Simulation summary

compound  symmetry  system  method  remark  result
Al2ZnNi2  P-3m1, no. 164  (0001) surface plane, 14.6 Å thick  PET-OMat-S (machine-learned potential)  -  surface energy γ 1.59 J m-2
Al3AgTi  P3m1, no. 156  -  r2SCAN  -  volume per atom 18.0 Å3/atom
In4AlAs4Sb  I-4m2  Ga substituting for Al, 1 in 5  HSE06  -  calculated largest spacing between adjacent energy levels near the Fermi level 0.425 eV; calculated E_gap (HOMO-LUMO) 0.425 eV
monoclinic zinc tungsten oxide  -  point defect S_O (2-fold site), 1 of 16 replaced  HSE06  doubtful: it relaxed to a cell whose proportions differ from the given one's by over 8%  ΔE_sub 3.00 eV